{"formula": "AgTlSe₂(11-20) surface", "sg": "R3m", "case": "slab thickness = 6.5 Å", "xc": "PBEsol", "mean distance to the nearest neighbour [Å]": 2.564, "distance between the film's outermost nuclei [Å]": 4.927, "shortest distance between two atoms [Å]": 2.504}
{"formula": "NiCu2Al", "sg": "F-43m", "case": "(110) surface, 4.0 Å film", "xc": "PBEsol", "mean distance to the nearest neighbour [Å]": 2.420, "distance between the film's outermost nuclei [Å]": 2.312, "shortest distance between two atoms [Å]": 2.381}
{"formula": "CdSbS₂Br(010) surface", "sg": "C2/m", "case": "slab thickness = 7.8 Å", "xc": "PBEsol", "mean distance to the nearest neighbour [Å]": 2.543, "distance between the film's outermost nuclei [Å]": 6.426, "shortest distance between two atoms [Å]": 2.456}
{"formula": "NbSb₂(010) surface", "sg": "C2/m", "case": "slab thickness = 7.2 Å", "xc": "PBEsol", "mean distance to the nearest neighbour [Å]": 2.785, "distance between the film's outermost nuclei [Å]": 5.670, "shortest distance between two atoms [Å]": 2.736}
{"formula": "tetragonal GeO₂(101) surface", "case": "slab thickness = 4.8 Å", "xc": "PBEsol", "mean distance to the nearest neighbour [Å]": 1.790, "distance between the film's outermost nuclei [Å]": 4.229, "shortest distance between two atoms [Å]": 1.765}
{"formula": "InBr", "sg": "Cmcm", "case": "2D form, 2-layer slab", "xc": "rev-vdW-DF2", "mean distance to the nearest neighbour [Å]": 3.026, "height between the outermost atoms [Å]": 9.715, "mean spacing of the layers [Å]": 6.171}
{"formula": "Sc2TaNbO8", "sg": "Immm", "case": "(001) surface, 10.3 Å film", "xc": "r²SCAN", "mean distance to the nearest neighbour [Å]": 1.975, "distance between the film's outermost nuclei [Å]": 9.419, "shortest distance between two atoms [Å]": 1.862}
{"formula": "YHg", "sg": "Pm-3m", "case": "(110) surface, 7.8 Å film", "xc": "r²SCAN", "mean distance to the nearest neighbour [Å]": 3.180, "distance between the film's outermost nuclei [Å]": 5.216, "shortest distance between two atoms [Å]": 3.160}
{"formula": "rock-salt CaTe", "sg": "Fm-3m", "case": "(110) surface, 20.0 Å film", "xc": "PBEsol", "mean distance to the nearest neighbour [Å]": 3.106, "distance between the film's outermost nuclei [Å]": 18.01, "shortest distance between two atoms [Å]": 3.022}
{"formula": "ordered PbS₀.₅Se₀.₅(11-20) surface", "sg": "R-3m", "case": "slab thickness = 8.5 Å", "xc": "PBEsol", "mean distance to the nearest neighbour [Å]": 2.761, "distance between the film's outermost nuclei [Å]": 6.295, "shortest distance between two atoms [Å]": 2.726}
{"formula": "LiBeP", "sg": "P4/nmm", "case": "(100) surface, 5.4 Å film", "xc": "PBE", "mean distance to the nearest neighbour [Å]": 2.269, "distance between the film's outermost nuclei [Å]": 3.842, "shortest distance between two atoms [Å]": 2.079}
{"formula": "Ru₂IrAg(110) surface", "sg": "Pmmm", "case": "slab thickness = 8.9 Å", "xc": "PBE", "mean distance to the nearest neighbour [Å]": 2.624, "distance between the film's outermost nuclei [Å]": 7.224, "shortest distance between two atoms [Å]": 2.530}